Task: estimate the r²SCAN+rVV10 result for the tetragonal polymorph of ZrO2 (P42/nmc) with tellurium replacing 3.12% of the host cations (zero pressure, one Zr31TeO64 SQS) (remark: not checked against measurements).
Answer: one third of the trace of the optical dielectric tensor 5.18

Task: estimate the DFT-LDA result for m-ZrO2 (space group P21/c) with substitutional Y at 6.25% and Ge at 3.12% of cation sites plus charge-compensating vacancies at 1.56% of O sites (zero pressure, one Zr29Y2GeO63 SQS) (remark: not checked against measurements).
Answer: one third of the trace of the optical dielectric tensor 5.16

Task: estimate the HSE06 hybrid DFT result for Ba-doped tetragonal (P42/nmc) HfO2 with Ba on 9.38% of cation sites and compensating vacancies on 4.69% of O sites (zero pressure, one Hf29Ba3O61 SQS) (remark: not checked against measurements; the tetragonal cell is distorted, and is tetragonal only on average).
Answer: one third of the trace of the optical dielectric tensor 4.32

Task: estimate the DFT (PBEsol) result for Er-doped tetragonal (P42/nmc) Hf0.5Zr0.5O2 with Er on 12.5% of cation sites and compensating vacancies on 3.12% of O sites (zero pressure, one Hf14Zr14Er4O62 SQS) (remark: not checked against measurements).
Answer: one third of the trace of the optical dielectric tensor 5.23

Q: What does DFT (PBEsol) give for Y-doped tetragonal (P42/nmc) Hf0.5Zr0.5O2 with Y on 6.25% of cation sites and compensating vacancies on 1.56% of O sites (on a (001) polar-phase template at +3% epitaxial strain, in its own energetically favored orientation, one Hf15Zr15Y2O63 quasirandom configuration) (remark: not checked against measurements; the tetragonal cell is distorted, and is tetragonal only on average)?
A: The one third of the trace of the optical dielectric tensor is 5.04.

Task: estimate the DFT (PBEsol) result for the P21/c monoclinic phase of ZrO2 with Pb dopants at 6.25% of cation sites and charge-neutralizing O vacancies at 3.12% of sites (zero pressure, one Zr30Pb2O62 SQS) (remark: not checked against measurements).
Answer: one third of the trace of the optical dielectric tensor 5.46

Task: estimate the DFT (PBEsol) result for tetragonal HfO2 (P42/nmc) (coherent with the (111) plane of the polar phase at -1% biaxial strain, in its own most stable orientation) (remark: not checked against measurements).
Answer: one third of the trace of the optical dielectric tensor 5.18

Task: estimate the r2SCAN meta-GGA result for monoclinic (P21/c) Hf0.5Zr0.5O2 with Sc on 12.5% of the cation sites and compensating vacancies on 3.12% of the O sites (stress-free, one quasi-random Hf14Zr14Sc4O62 cell) (remark: not checked against measurements).
Answer: one third of the trace of the optical dielectric tensor 4.60

Task: estimate the DFT (PBEsol) result for tetragonal (P42/nmc) Hf0.5Zr0.5O2 with Gd on 6.25% of the cation sites and compensating vacancies on 1.56% of the O sites (clamped to the polar phase's (111) plane at +1% biaxial strain, in its own lowest orientation, one quasi-random Hf15Zr15Gd2O63 cell) (remark: not checked against measurements; the tetragonal cell is distorted, and is tetragonal only on average).
Answer: one third of the trace of the optical dielectric tensor 5.26

Task: estimate the r2SCAN meta-GGA result for Zn-doped tetragonal (P42/nmc) Hf0.5Zr0.5O2 with Zn on 3.12% of cation sites and compensating vacancies on 1.56% of O sites (on a (111) polar-phase template at -2% epitaxial strain, in its own energetically favored orientation, one Zr16Hf15ZnO63 quasirandom configuration) (remark: not checked against measurements; the tetragonal cell is distorted, and is tetragonal only on average).
Answer: one third of the trace of the optical dielectric tensor 4.77

Task: estimate the r2SCAN meta-GGA result for monoclinic Hf0.5Zr0.5O2, space group P21/c, with Ca on 6.25% and W on 6.25% of cation sites (zero pressure, one Hf14Zr14Ca2W2O64 SQS) (remark: not checked against measurements).
Answer: one third of the trace of the optical dielectric tensor 4.78

Q: What does DFT (PBEsol) give for the ferroelectric orthorhombic phase of ZrO2 with 12.5% Ge on cation sites, the dopants filling neighbouring cation layers perpendicular to [100] one after another (no external stress, supercell composition Zr28Ge4O64) (remark: not checked against measurements)?
A: The one third of the trace of the optical dielectric tensor is 5.45.